crystal	system	functional	remark	result
diamond(001)-2×1, otherwise covered with H	reaction NH3(g) → NH2* + H* (dissociative adsorption) at the two atoms of one dimer (bare C and bare C), surface supercell of 1.01 nm²	HSE06-D3(BJ)//r2SCAN+rVV10	r2SCAN+rVV10 missed its lab check on barriers	activation barrier (from the adsorbed state) 0.61 eV; transition-state energy (relative to the separated reactants) 0.38 eV; reverse barrier 3.37 eV
bare (110)-oriented In₀.₅Ga₀.₅As substrate	etch step COF2(g) → COF (on 1 As) + F (on 1 In) (COF2 breaking its C-F bond), in-plane cell area of 1.46 nm²	r2SCAN+rVV10	not checked against measurements; the alloy is an ordered stand-in; the path starts from an adduct; the saddle covers only a later part of the step	activation barrier (from the adsorbed state) 0.06 eV; transition-state energy (relative to the separated reactants) -0.52 eV; overall barrier (largest rise from any state to a later one) 0.06 eV